DFT results

Crystal  Symmetry  Case  Functional  Remark  Result
BaMoAsO6  P312  -  HSE  -  computed bandgap 1.61 eV
Sr2AgAs (strontium silver arsenide)  R-3m  -  GGA-PBEsol  without LO-TO splitting  highest optical phonon frequency at Γ 150 1/cm
Cs2CaCl2I2  I4/mmm  -  r²SCAN  -  average volume per atom 41.2 Å^3/atom
K2LaYO4  P2/m  +1.12% shear strain between [010] and [001]  GGA-PBEsol  without LO-TO splitting  highest optical phonon frequency at Γ 479 1/cm